Calculated properties

| formula | case | functional | remark | W 4f7/2 BE (vs. EF, one-point calibration to experiment) [eV] | W 4f7/2 core-level shift with respect to the substrate line [eV] |
|---|---|---|---|---|---|
| W(110) (clean surface) | surface W atom (bonded to 10 W, and to F and W of the adsorbate; level with the adsorbate-free surface's top heavy atom; one of 2 alike) beside the adsorbed product of the step WF6 → WF5* + F*, adsorption density 0.88 nm⁻² | RPBE ΔSCF on r2SCAN+rVV10 geometries | its lab check passed, but had no case like this; the product may have lower forms | 31.29 | -0.10 |